DFT results

## C1 Si1 V2 (space group No. 194)
r²SCAN results
minimum vanadium–carbon bond distance d_min: 2.03 angstrom
minimum vanadium–silicon bond distance d_min: 2.52 angstrom